DFT results

a-Si$_3$N$_4$ surface bearing 4.3 NH$_2$ groups and 4.3 NH groups per nm², reaction CF3COOH → O2CCF3* + H* (opening one of the surface's Si-N bonds), 1.16 nm² cell, gas at 10 Pa | transition-state theory on rev-vdW-DF2//r2SCAN+rVV10 (remark: this method missed its lab check on sticking probabilities; its edge-sharing tetrahedra may be unusually reactive; one patch of a glass that a learned potential made; the slab has a lower form; with estimated vibrations) | Arrhenius activation energy referenced to the adsorbed state at 250 °C 0.06 eV | log10 of the surface reaction rate constant relative to the adsorbed state, k in s⁻¹, T = 250 °C 12.0 | log10 of the reverse rate constant in s⁻¹ at 250 °C 7.8 | log10(forward TOF / s⁻¹) at 250 °C, without the back reaction 4.3
anatase-phase TiO$_2$ doped with 3 Ti-site and 1 interstitial Ga per 12-formula-unit cell, lowest arrangement found, stress-free, space group P1, the ideal anatase cell's axes a ≤ b | r2SCAN+rVV10 (remark: this method missed its lab check) | soft-mode wavenumber along a 83 cm⁻¹ | frequency of the soft mode polarized along b 256 cm⁻¹ | frequency of the c-polarised soft phonon 307 cm⁻¹ | soft-mode share of the a-axis lattice permittivity 0.21 | soft-mode fraction of the ionic dielectric tensor component ε$_{ion}$,bb 0.18 | fraction of the c-axis ionic permittivity due to the soft mode 0.14
peroxo defect of charge +2 arising from hole self-trapping in noncrystalline Ga-Zn oxide (Ga:Zn molar ratio 2:1), charge +2, as a peroxide ion, with O bonded to Zn at 1.96 Å, Ga at 2.02 Å, and O bonded to Ga at 1.88 Å, Zn at 2.01 Å, Zn at 2.45 Å | r²SCAN (remark: a learned potential made the glass; the holes would rather be in the valence band) | O–O bond distance 1.486 angstrom | wavenumber of the highest harmonic normal mode of the defect in a frozen host 884 cm⁻¹ | average partial charge of that oxygen from Bader analysis -0.72 e
OH-terminated amorphous SiO$_2$ (4.1 OH nm⁻²), etch step (*O)3SiF + H2(g) → (*O)2SiHF + *OH (H2 breaking the Si-O back bond), at the Si that starts bonded to F at 1.58, O at 1.60, O at 1.61 and O at 1.63 Å, whose 1.63 Å bond breaks, 1.45 nm² cell | r2SCAN+rVV10 (remark: one patch of a glass that a learned potential made; one site of one small amorphous model; the reference surface relaxed to a lower form; the surface is metastable, as it has a lower form) | ZPE(TS) − ZPE(adsorbed reactant) 0.08 eV | zero-point energy difference, transition state minus isolated reactants 0.14 eV | ΔZPE for reactant adsorption 0.05 eV | ΔZPE_rxn (separated reactants → product) 0.22 eV
gas-phase reaction Al(CH3CH(CH2)CH3)2(hfac) → AlH(CH3CH(CH2)CH3)(hfac) + CH3C(CH2)CH3, hfac: hexafluoroacetylacetonate | optB88-vdW//PBE0-D3(BJ) (remark: the same calculation in ωB97M-V missed its lab check on main-group barriers) | enthalpy barrier at 298 K for one step 162.2 kJ/mol
C2* decomposition to 2 C* over HfN(100) with mixed Hf–N termination | harmonic transition-state theory on RPBE//rev-vdW-DF2 (remark: the program warned about an electronic state) | log₁₀ of the forward rate constant k$_f$ (s⁻¹) at 200 °C -21.0 | log₁₀ of the forward rate constant k$_f$ (s⁻¹) at 300 °C -15.2 | log₁₀ of the forward rate constant k$_f$ (s⁻¹) at 400 °C -11.1 | 300 °C reverse rate constant per site at unit coverages, log10(k/s⁻¹) -0.5
amorphous In-Ga-Zn oxide (In:Ga:Zn = 1:2:1), Zn atom (bonded to 4 O; 2.44 Å from the defect) at interstitial H (charge +1; as a hydroxyl; nearest metals Ga at 2.3 Å, Zn at 2.4 Å, Ga at 2.5 Å, Zn at 2.7 Å and Ga at 2.9 Å) | LAK on r2SCAN geometries (remark: such values missed their lab check; a learned potential made the glass) | C_Q (e²qQ/h) of ⁶⁷Zn 21.7 MHz
single gas-phase pair of neutral Nb and Tl atoms, lowest electronic state found, spin-unrestricted | scalar-relativistic Hartree-Fock (remark: unlike r2SCAN's) | number of unpaired electrons (n$_α$ − n$_β$) at r = 0.4 Å 4 | number of unpaired electrons (n$_α$ − n$_β$) at r = 0.45 Å 4 | number of unpaired electrons (n$_α$ − n$_β$) at r = 1 Å 4 | number of unpaired electrons (n$_α$ − n$_β$) at r = 1.1 Å 4 | number of unpaired electrons (n$_α$ − n$_β$) at r = 1.2 Å 4 | number of unpaired electrons (n$_α$ − n$_β$) at r = 1.8 Å 6
one W atom on a substrate-free 1T-SnS$_2$ single layer with an isolated S vacancy in the upper atomic plane of S, where it lands from below | r2SCAN+rVV10 | Bader charge on the W atom 1.31 e | Hirshfeld magnetic moment of W 1.87 μB | N↑ − N↓ 2 μB | shortest tungsten–sulfur distance 2.21 angstrom
the gas-phase reaction CH3N(CH3)CCH → CH3NCCH + CH3 | RPBE//PBE0-D3(BJ) | ΔH_298K of reaction 222.2 kJ/mol
GeH(SiH$_3$)F-SiH$_3$ cluster model of SiGe at the first transition state of germanium–silicon bond scission by HF$_2$⁻ in water, 3 further explicit waters, etchant at 1 mol/L, associative path; at this point: Ge-F forms | ωB97M-V/SMD//B3LYP-D4 | Wiberg bond order between the central Ge and the leaving Si 0.97 | IAO charge on the central Ge atom 0.54 e | charge of the departing Si atom in the intrinsic atomic orbital basis 0.44 e
cell of 8 TiO$_2$ units in the α-PbO$_2$ structure with 1 Ti exchanged for Er and 1 O for F, lowest arrangement found, stress-free | LDA (remark: the same calculation in r2SCAN+rVV10 missed its lab check; these methods wrongly put other TiO2 phases below rutile; the α-PbO2-type cell's phonons weren't tested) | E − E$_{rutile}$ -48.3 meV per formula unit